Computed values

ilmenite-type LiNbO3 (R-3), (11-20) surface, 10.4 Å film | GGA-PBEsol | CBM depth below vacuum: 3.4 eV [measured: LiNbO3 (R3c): electron affinity 1.5 eV]
wurtzite InSb (P63mc), (10-10) surface, 4.0 Å film | GGA-PBEsol | CBM depth below vacuum: 3.7 eV [measured: InSb (cubic, F-43m): electron affinity 4.59 eV]
WSeTe (Imm2), sheet, 2 layers | optB86b-vdW | CBM depth below vacuum: 3.9 eV
β-MgCl2 (P-3m1), sheet, 2 layers | rVV10 | CBM depth below vacuum: 2.7 eV
MgI<sub>2</sub> (magnesium iodide), Br-on-I substitution (Br<sub>I</sub>) in a sheet, 1 of 24 replaced | GGA-PBEsol | CBM depth below vacuum: 2.7 eV
HfSnO4 (P-421m), (100) surface, 4.8 Å film | HSE06@PBE | CBM depth below vacuum: 5.2 eV
In2SeS (R3m), sheet, 2 layers | r2SCAN+D3(BJ) (remark: doubtful) | CBM depth below vacuum: 4.7 eV
In6SSe4Te (Cm), two-dimensional (2D) nanosheet, 1 monolayer | r2SCAN+D4 (remark: doubtful) | CBM depth below vacuum: 4.1 eV
cassiterite (tin dioxide), (100) surface, 7.2 Å slab | GGA-PBEsol | CBM depth below vacuum: 6.4 eV [measured: SnO2 (P42/mnm): electron affinity 4.8 eV]
ordered Sb<sub>2</sub>Se<sub>1.5</sub>Te<sub>1.5</sub> (P2/m), isolated sheet, layer count 2 | LDA | CBM depth below vacuum: 4.8 eV
YSc2InN4 (I4/mmm), (100) surface, 9.3 Å film | GGA-PBEsol | CBM depth below vacuum: 2.8 eV
HfOS (hafnium oxysulfide) (P2<sub>1</sub>3), (001) surface, 5.6 Å slab | GGA-PBE | CBM depth below vacuum: 3.0 eV
Mg<sub>2</sub>CaCl<sub>6</sub> (C2/m), isolated sheet, 1-layer-thick film | optB88-vdW | CBM depth below vacuum: 2.9 eV
Sn2BiSb3Te8 (Pm), sheet, 1 layer | rev-vdW-DF2 | CBM depth below vacuum: 4.5 eV
rutile germanium dioxide(001) surface, 7.3 Å slab | HSE06@PBE | CBM depth below vacuum: 6.5 eV
diamond-cubic germanium(001) surface (Fd-3m), H-terminated 4.3 Å slab | GGA-PBEsol | CBM depth below vacuum: 3.3 eV
InGaMgO<sub>4</sub>(11-20) surface (R3m), 5.0 Å slab | LDA | CBM depth below vacuum: 4.4 eV
ZnTa<sub>2</sub>O<sub>6</sub> (zinc tantalate) (C2), (001) surface, 17.5 Å slab | HSE06@PBE | CBM depth below vacuum: 1.7 eV
Zr<sub>2</sub>SnPtS<sub>8</sub> (C2/m), isolated sheet, 1-layer-thick film | LDA | CBM depth below vacuum: 5.7 eV
ordered Cd<sub>0.2</sub>Zn<sub>0.8</sub>S<sub>0.8</sub>Se<sub>0.2</sub>(11-20) surface (R3m), 7.9 Å slab | GGA-PBEsol | CBM depth below vacuum: 3.8 eV
Al<sub>3</sub>P<sub>2</sub>As(100) surface (Imm2), 11.8 Å slab | HSE06@PBE | CBM depth below vacuum: 4.1 eV
SrCd<sub>2</sub>Sb<sub>2</sub>, (11-20) slab, ca. 9 Å thick, outermost antimony exchanged for phosphorus | r²SCAN | CBM depth below vacuum: 2.8 eV
1T-HfS2 (P-3m1), sheet, 3 layers | PBE+D3(BJ) | CBM depth below vacuum: 5.2 eV
ordered In<sub>0.75</sub>Al<sub>0.25</sub>N(11-20) surface (P3m1), 6.9 Å slab | GGA-PBEsol | CBM depth below vacuum: 4.7 eV